Computed values

amorphous TiO2 with 4.1 OH/nm², reaction O-[C5H13O2Si]* + MoCl5 → O-MoCl4* + [C5H13O2Si]Cl at a full inhibitor layer of trimethoxy(propyl)silane (bound by Si(nPr)(OMe)3 + H* → SiC5H13O2* + CH4O; 2.0 per nm²), 1.46 nm² periodic slab model | r2SCAN+rVV10 (remark: not checked against measurements; one patch of a glass that a learned potential made) | adsorbed-product state energy with respect to the isolated reactants -1.19 eV | ΔE_rxn (separated reactants → separated products) -0.52 eV
Cu native-oxide surrogate, Cu2O(100) with 5.6 bridging OH per square nanometer, reaction Ru(tmm)(CO)3 → Ru(tmm)(CO)2* + CO (Ru(tmm)(CO)3 = tricarbonyl(trimethylenemethane)ruthenium) at a full inhibitor layer of bis(dimethylamino)dimethylsilane (bound by SiMe2(NMe2)2 + H* → SiC4H12N* + C2H7N; 1.4 per nm²), less one molecule per cell,, 1.43 nm² periodic slab model | r2SCAN+rVV10 (remark: not checked against measurements) | adsorbed-product state energy with respect to the isolated reactants -0.08 eV | ΔE_rxn (separated reactants → separated products) 0.47 eV
reaction Ru(PhEt)(chd)* → Ru(chd)* + PhEt* on Ru(0001), PhEt: ethylbenzene, chd: 1,3-cyclohexadiene | rev-vdW-DF2 (remark: this method puts whole depositions too far uphill) | energy of reaction with all species adsorbed separately -2.46 eV
bond-breaking step that turns adsorbed CH3NCH2CHN(CH3)CH3 into adsorbed CH3NCH2CHN(CH2)CH3 plus hydrogen adatom on Ni/Si-terminated NiSi(111) | RPBE//rev-vdW-DF2 (remark: not checked against measurements) | energy of reaction with all species adsorbed separately -0.20 eV
decomposition of adsorbed CCN to adsorbed CN and adsorbed atomic carbon on Al/Rh-terminated RhAl(110) | RPBE//rev-vdW-DF2 (remark: not checked against measurements) | energy of reaction with all species adsorbed separately 0.72 eV
amorphous Al2O3 with 7.2 OH per nm², reaction OctPO3H2 → C8H18O3P* + H* (by O-H scission; OctPO3H2 = octylphosphonic acid), 2.22 nm² cell | ωB97M-V//r2SCAN+rVV10 (remark: not checked against measurements; one patch of a glass that a learned potential made; other bonds change too; the slab has a lower form) | ΔE_r for forming the adsorbed products from the non-interacting reactants, with the surface annealed -2.84 eV
CH3CHCH2* → CH3CHCH* + H* on the Si-terminated tetragonal MoSi2(112) surface | rev-vdW-DF2 (remark: not checked against measurements) | energy of reaction with all species adsorbed separately 0.07 eV
elementary step CH3CHOH* + * → CH2CHOH* + H* on W(110) | RPBE//rev-vdW-DF2 (remark: not checked against measurements) | energy of reaction with all species adsorbed separately -0.49 eV
reaction TiI3(a) → TiI2(a) + I(a) on Al-terminated γ-TiAl(110) | r2SCAN+rVV10//rev-vdW-DF2 (remark: this method puts whole depositions too far uphill; the energy of spin polarization is rev-vdW-DF2's; the slab's lower magnetic state isn't used) | energy of reaction with all species adsorbed separately 0.24 eV
reaction Al(N(CH3)2)2(CH3O)* → Al(N(CH3)2)2* + CH3O* on Al-terminated Al3Ta(110) | optB88-vdW//rev-vdW-DF2 (remark: this method puts whole depositions too far uphill) | energy of reaction with all species adsorbed separately 0.60 eV
hydroxylated m-ZrO2(-111) surface (4.5 bridging OH/nm²), reaction O-H* + Mo(NtBu)2(NMe2)2 → O-Mo(NtBu)(NHtBu)(NMe2)2* (Mo(NtBu)2(NMe2)2 = bis(tert-butylimido)bis(dimethylamido)molybdenum), 1.33 nm² periodic slab model | r2SCAN+rVV10 (remark: not checked against measurements; the product is barely a minimum) | adsorbed-product state energy with respect to the isolated reactants -1.92 eV
bare copper(111), reaction [C5H7O2]* + Hf(NEtMe)4 → NEtMe* + [C5H7O2]Hf(NEtMe)3* (Hf(NEtMe)4 = tetrakis(ethylmethylamido)hafnium) at a full inhibitor layer of acetylacetone (enol) (bound by Hacac → C5H7O2* + ½ H2; 2.7 per nm²), 1.48 nm² periodic slab model | optB88-vdW//r2SCAN+rVV10 (remark: not checked against measurements) | adsorbed-product state energy with respect to the isolated reactants -0.78 eV
reaction Ir(cod)(Cp)* + H* → Ir(cod)* + CpH* on Ir(111), cod: 1,5-cyclooctadiene | r2SCAN+rVV10//rev-vdW-DF2 (remark: this method puts whole depositions too far uphill) | energy of reaction with all species adsorbed separately -2.71 eV
HCOOH + I → HCOO + HI reaction with all species adsorbed on Mo(111) | r2SCAN+rVV10//rev-vdW-DF2 (remark: not checked against measurements) | energy of reaction with all species adsorbed separately 1.49 eV
the reaction SiClOC(CH3)(CHC(CH3)(O))* → SiOC(CH3)(CHC(CH3)(O))* + Cl* on Ru/Si-terminated CsCl-type RuSi(110) | RPBE//rev-vdW-DF2 (remark: not checked against measurements) | energy of reaction with all species adsorbed separately 0.42 eV
the reaction SiH2I2* → SiHI2* + H* on Si-terminated PtSi(011) (axes b < a < c) | rev-vdW-DF2 (remark: not checked against measurements) | energy of reaction with all species adsorbed separately -1.37 eV
surface reaction Rh(CH3C(O)CHC(CH2)O)_ads → Rh_ads + CH3C(O)CHC(CH2)O_ads on Rh(211) | rev-vdW-DF2 (remark: this method puts whole depositions too far uphill) | energy of reaction with all species adsorbed separately 0.36 eV
reaction Me-amd* + O* → CH3NC(CH3)NCH2* + OH* on Ni(111), Me-amd: N,N'-dimethylacetamidinate | rev-vdW-DF2 (remark: not checked against measurements) | energy of reaction with all species adsorbed separately 0.03 eV
H-terminated Si(100)-(2×1), one H per dimer atom, etch step (*Si)SiF3 → *SiF + SiF2(g) (SiF2 leaving; once the site has reacted with 2 HF), in-plane supercell area: 1.18 nm2 | HSE06-D3(BJ)//r2SCAN+rVV10 (remark: not checked against measurements) | surface reaction energy before product desorption 1.81 eV
the reaction acac* → CH3C(O)CHC(CH2)O* + H* on Al/Sc-terminated Al3Sc(111), acac: acetylacetonate | RPBE//rev-vdW-DF2 (remark: not checked against measurements) | energy of reaction with all species adsorbed separately 0.20 eV
Si44N62H26 supercell representing amorphous SiN:H with 20 at% H, reaction Si-H + H2O → Si-OH + H2 of one molecule with one Si-H bond, at one typical bond of length 1.48 Å, where the Si under attack is bound to H at 1.48 Å and three N at 1.74, 1.75 and 1.78 Å, and the departing H to 1 Si | rev-vdW-DF2 on r2SCAN+rVV10 geometries (remark: the same calculation in r2SCAN+rVV10 missed its lab check on reaction energies; the glass is a bond-switching model) | reaction energy ΔE (from the isolated molecule and bare glass, byproduct released as gas, negative if favorable) -1.06 eV
reaction Cu(hfac)(cod)* + H* → Cu(cod)* + Hhfac* on Al-terminated θ-CuAl2(001), Hhfac: hexafluoroacetylacetone (enol), cod: 1,5-cyclooctadiene, hfac: hexafluoroacetylacetonate | r2SCAN+rVV10//rev-vdW-DF2 (remark: this method puts whole depositions too far uphill; a bond is so stretched that an adsorbate may be little more than its pieces) | energy of reaction with all species adsorbed separately -1.12 eV
surface reaction CH3CNHCH3* → CH3CNHCH2* + H* on the Ni-terminated δ-Ni2Si(100) surface (axes b < a < c) | rev-vdW-DF2 (remark: not checked against measurements) | energy of reaction with all species adsorbed separately 0.19 eV
fragmentation of surface-bound Si3H8 into surface-bound SiH3SiH2 and SiH3 on silicon-terminated CoSi2(111) with 16.1 predeposited silicon atoms per square nanometer, periodic surface cell of 1.12 square nanometres | RPBE//rev-vdW-DF2 (remark: not checked against measurements) | energy of reaction with all species adsorbed separately -1.05 eV
the reaction NH3* + I* → NH2* + HI* on Si-terminated MnP-type RhSi(011) (axes b < a < c) | r2SCAN+rVV10//rev-vdW-DF2 (remark: not checked against measurements) | energy of reaction with all species adsorbed separately 1.31 eV
reaction AlCl* + H* → Al* + HCl* on Al/Ni-terminated NiAl(110) | RPBE//rev-vdW-DF2 (remark: this method puts whole depositions too far uphill) | energy of reaction with all species adsorbed separately 2.19 eV
hydrogenated a-SiC containing 42 atom % H (Si40C44H60 supercell), reaction Si-CH3 + HF → Si-F + CH4 of one molecule with one Si-CH3 bond, for one typical 1.88 Å bond joining the target Si (neighbors: 1 H, 3 C) to the leaving C (neighbors: 3 H, 1 Si, angles to this bond 109°, 111° and 115°) | r2SCAN+rVV10 (remark: this method missed its lab check on reaction energies; the glass is a bond-switching model) | reaction energy ΔE (from the isolated molecule and bare glass, byproduct released as gas, negative if favorable) -1.73 eV
the reaction Hf(NH2)* → Hf(NH)* + H* on Hf/N-terminated HfN(100) | optB88-vdW//rev-vdW-DF2 (remark: this method puts whole depositions too far uphill; the program warned about an electronic state) | energy of reaction with all species adsorbed separately -0.61 eV
fluorinated silicate glass (SiOF) containing 7 at.% F (Si36F8O68 cell), reaction Si-F + H2O → Si-OH + HF of one molecule with one Si-F bond, at one typical bond of length 1.58 Å, where the Si under attack is bound to F at 1.58 Å and three O at 1.60, 1.62 and 1.62 Å, and the departing F to 1 Si | rev-vdW-DF2 on r2SCAN+rVV10 geometries (remark: the same calculation in r2SCAN+rVV10 missed its lab check on reaction energies; the glass is a bond-switching model) | reaction energy ΔE (from the isolated molecule and bare glass, byproduct released as gas, negative if favorable) 0.31 eV
elementary step CHCOH* + * → CHCO* + H* on Co(0001) | RPBE//rev-vdW-DF2 (remark: not checked against measurements) | energy of reaction with all species adsorbed separately -0.18 eV
amorphous HfO2 with 6.7 OH/nm², reaction O-H* + HfCp2Cl2 → O-Hf(C5H5)2Cl* + HCl (HfCp2Cl2 = dichlorobis(cyclopentadienyl)hafnium) at a full inhibitor layer of aniline (bound by aniline + OH* → C6H6N* + H2O; 4.2 per nm²), less one molecule per cell,, 1.19 nm² periodic slab model | HSE06-D3(BJ)//r2SCAN+rVV10 (remark: not checked against measurements; a surface atom is drawn up, over an unknown barrier; one patch of a glass that a learned potential made) | ΔE_rxn (separated reactants → separated products) 1.60 eV
CH3NCH* dissociation into CH3NC* + H* on ScSi(010) (Sc/Si termination, c < a < b setting) | optB88-vdW//rev-vdW-DF2 (remark: not checked against measurements) | energy of reaction with all species adsorbed separately -0.07 eV